Within DD-r²SCANH with spin-orbit coupling, chalcopyrite GaInP2 is found to have an excess of the least direct gap over the band gap by DD-r2SCANH of 0.00 eV.
Within r2SCAN meta-GGA, the (2 0 1) facet of vaesite (NiS2) is found to have a surface energy of 0.8 J/m².
SnScLi (F-43m, No. 216) (temperature: 300, mass of: Sn, mass: 72.6) was studied in Boltzmann equation in PET-MAD, on a structure that the potential relaxed and DFT didn't, with Sn's mass set to 72.6, where its share of the lattice thermal conductivity that is tunnelling between modes at 300 K by the Boltzmann equation in a learned potential, with one element's mass changed equals 0.29 %, its share of the heat-carrying phonons' scattering that is by four-phonon collisions at 300 K by the Boltzmann equation in a learned potential, with one element's mass changed equals 17.5 %, its free path beyond which half of the heat is carried at 300 K by the Boltzmann equation in a learned potential, with one element's mass changed equals 469.3 nm, its lattice thermal conductivity along a at 300 K by the Boltzmann equation in a learned potential, with one element's mass changed equals 19.13 W/(m K), its lattice thermal conductivity along b at 300 K by the Boltzmann equation in a learned potential, with one element's mass changed equals 19.13 W/(m K) and its lattice thermal conductivity along c at 300 K by the Boltzmann equation in a learned potential, with one element's mass changed equals 19.13 W/(m K).
TiV2C3 (P-3m1) (spin-orbit: if heavy) was studied in linear response in r²SCAN, where its electron-phonon coupling λ in r2SCAN, with any correction for spin-orbit coupling equals 0.81.